DFT results

Crystal & Symmetry & Functional & Result \\
\hline
Sc$_{4}$Cu$_{3}$Ga$_{16}$ & P4/mmm, no. 123 & r2SCAN & resistivity times mean free path along worst axis 22.8 ×10⁻¹⁶ Ω m² \\
Cu$_{5}$Zn$_{7}$In & Imm2, no. 44 & r2SCAN & resistivity times mean free path along worst axis 18.3 ×10⁻¹⁶ Ω m² \\
Y$_{2}$Rh$_{4}$IrB$_{4}$ & Fmmm, no. 69 & r2SCAN & resistivity times mean free path along worst axis 27.7 ×10⁻¹⁶ Ω m² \\
VNiB3 & Cmcm & r2SCAN & resistivity times mean free path along worst axis 28.7 ×10⁻¹⁶ Ω m² \\
Cr$_{2}$VTe$_{4}$ & C2/m, no. 12 & r2SCAN & resistivity times mean free path along worst axis 101 ×10⁻¹⁶ Ω m²; spin polarisation of current 95 % \\
Tl$_{2}$Cr$_{2}$VSe$_{6}$ & C2/m, no. 12 & r2SCAN & resistivity times mean free path along worst axis 110 ×10⁻¹⁶ Ω m²; spin polarisation of current 43 % \\
BiMnPtO$_{6}$ & P4$_{2}$nm, no. 102 & r2SCAN & resistivity times mean free path along worst axis 165 ×10⁻¹⁶ Ω m² \\
MgRuP & Pnma, no. 62 & r2SCAN & resistivity times mean free path along worst axis 25.6 ×10⁻¹⁶ Ω m² \\
Cu$_{3}$SeS$_{2}$ & Cmcm, no. 63 & r2SCAN & resistivity times mean free path along worst axis 156 ×10⁻¹⁶ Ω m² \\
SrCa$_{2}$LaTe$_{4}$ & P2/m, no. 10 & r2SCAN+rVV10 & resistivity times mean free path along worst axis 41.3 ×10⁻¹⁶ Ω m² \\
CeIrAlH2 & P63/mmc & r2SCAN & resistivity times mean free path along worst axis 26.6 ×10⁻¹⁶ Ω m² \\
Y4AlSn3 & Pmm2 & r2SCAN & resistivity times mean free path along worst axis 63.5 ×10⁻¹⁶ Ω m² \\
Ca2NiPd2 & Immm & r2SCAN & resistivity times mean free path along worst axis 33.2 ×10⁻¹⁶ Ω m² \\
Y$_{2}$Co$_{5}$Ga$_{2}$ & R$\bar{3}$m, no. 166 & r2SCAN & resistivity times mean free path along worst axis 31.3 ×10⁻¹⁶ Ω m²; spin polarisation of current 20 % \\
MgAg$_{2}$ZnAl & P3m1, no. 156 & r2SCAN & resistivity times mean free path along worst axis 12.8 ×10⁻¹⁶ Ω m² \\
ScMnNiP2 & I-4m2 & r2SCAN & resistivity times mean free path along worst axis 74.4 ×10⁻¹⁶ Ω m² \\
La$_{2}$AgC & Cmcm, no. 63 & r2SCAN & resistivity times mean free path along worst axis 55.1 ×10⁻¹⁶ Ω m² \\
Mo$_{2}$Pd$_{3}$ & I4/mmm, no. 139 & r2SCAN & resistivity times mean free path along worst axis 10.2 ×10⁻¹⁶ Ω m² \\
Ta$_{5}$Fe$_{3}$ & P6$_{3}$/mcm, no. 193 & r2SCAN & resistivity times mean free path along worst axis 23.5 ×10⁻¹⁶ Ω m²; spin polarisation of current 16 % \\
YSc$_{2}$AgC & P4/mmm, no. 123 & r2SCAN & resistivity times mean free path along worst axis 41.6 ×10⁻¹⁶ Ω m² \\
Sr$_{3}$Pt$_{2}$ & R$\bar{3}$, no. 148 & r2SCAN & resistivity times mean free path along worst axis 50.6 ×10⁻¹⁶ Ω m² \\
Au3Ga2Bi2 & C2/m & r2SCAN & resistivity times mean free path along worst axis 29.2 ×10⁻¹⁶ Ω m² \\
Mg$_{5}$Hf & P4/mmm, no. 123 & r2SCAN & resistivity times mean free path along worst axis 23.4 ×10⁻¹⁶ Ω m² \\
TaNbS & P4/nmm & r2SCAN & resistivity times mean free path along worst axis 40.3 ×10⁻¹⁶ Ω m² \\